DFT results

Co$_{2}$Pd$_{14}$S$_{7}$ in Fmm2 by PBEsol -> net spin moment 0.2 Bohr magnetons per atom
Ca$_{2}$C$_{3}$ in C2/m by r2SCAN+rVV10 -> net spin moment 0.0 Bohr magnetons per atom
ScAlSiO5 in Pna21 by r2SCAN -> net spin moment 0.0 Bohr magnetons per atom
Mn$_{2}$Au$_{3}$Sb$_{3}$ in C2/m by r2SCAN+rVV10 -> net spin moment 0.0 Bohr magnetons per atom
U2Co2Al in Immm by r2SCAN -> net spin moment 0.0 Bohr magnetons per atom
Ca$_{3}$OsO$_{6}$ in P2$_{1}$/c by r2SCAN (remark: the magnetic order is undecided) -> net spin moment 0.2 Bohr magnetons per atom
SiTeI$_{2}$ in Pna2$_{1}$ by r2SCAN -> net spin moment 0.0 Bohr magnetons per atom
Co$_{3}$Pt in Pmmn by r2SCAN -> net spin moment 1.5 Bohr magnetons per atom
CsAgF$_{6}$ in Fm$\bar{3}$m by r2SCAN -> net spin moment 0.0 Bohr magnetons per atom
ScTi$_{9}$N$_{9}$ in P$\bar{1}$ by r2SCAN -> net spin moment 0.0 Bohr magnetons per atom
Mg$_{3}$VO$_{4}$ in P4/mmm by r2SCAN+U -> net spin moment 0.0 Bohr magnetons per atom
HfCoRhSn in F$\bar{4}$3m by r2SCAN -> net spin moment 0.5 Bohr magnetons per atom
Ti$_{4}$O$_{3}$N$_{2}$ in P3 by r2SCAN -> net spin moment 0.0 Bohr magnetons per atom
BaCu2O2 in I41/amd by r2SCAN -> net spin moment 0.0 Bohr magnetons per atom
Ti2WO6 in Pnnm by r2SCAN+U -> net spin moment 0.0 Bohr magnetons per atom
CoBr$_{2}$ in P4$_{2}$/nmc by r2SCAN+U -> net spin moment 0.0 Bohr magnetons per atom
Ta$_{2}$W$_{3}$Mo$_{2}$ in R$\bar{3}$m by r2SCAN -> net spin moment 0.0 Bohr magnetons per atom
Ir$_{4}$Ge$_{3}$ in I$\bar{4}$3d by r2SCAN -> net spin moment 0.0 Bohr magnetons per atom
Mn$_{4}$BeAlB$_{4}$ in Pmmm by r2SCAN -> net spin moment 0.0 Bohr magnetons per atom
AlAsF$_{6}$ in R$\bar{3}$ by r2SCAN+rVV10 -> net spin moment 0.0 Bohr magnetons per atom
Cs$_{2}$EuO$_{2}$ in P$\bar{1}$ by r2SCAN (remark: the magnetic order is undecided) -> net spin moment 1.2 Bohr magnetons per atom
CrP$_{2}$N$_{5}$ in Pbam by r2SCAN+rVV10 -> net spin moment 0.1 Bohr magnetons per atom
MnFeRuO$_{6}$ in P312 by r2SCAN+U -> net spin moment 0.1 Bohr magnetons per atom
CrSnF$_{7}$ in P2$_{1}$ by r2SCAN+U+rVV10 (remark: the magnetic order is undecided) -> net spin moment 0.3 Bohr magnetons per atom
spinel Ti$_{3}$N$_{4}$ by r2SCAN -> net spin moment 0.0 Bohr magnetons per atom
Y$_{4}$MnN$_{5}$ in I4/m by r2SCAN (remark: the magnetic order is undecided) -> net spin moment 0.0 Bohr magnetons per atom
Ga$_{2}$TiO$_{4}$Se in C2 by r2SCAN+U+rVV10 -> net spin moment 0.0 Bohr magnetons per atom
Bi$_{2}$Mg$_{8}$Te$_{5}$ in C2 by r2SCAN+rVV10 -> net spin moment 0.0 Bohr magnetons per atom
CuMn$_{2}$O$_{3}$ in P$\bar{1}$ by r2SCAN+U -> net spin moment 0.0 Bohr magnetons per atom
BaFeTe$_{3}$ in Aea2 by r2SCAN+rVV10 -> net spin moment 0.0 Bohr magnetons per atom
Mn$_{2}$HfSe$_{4}$ in C2/c by r2SCAN+rVV10 -> net spin moment 0.0 Bohr magnetons per atom
BaSrGa2Se5 in Pbca by r2SCAN+rVV10 -> net spin moment 0.0 Bohr magnetons per atom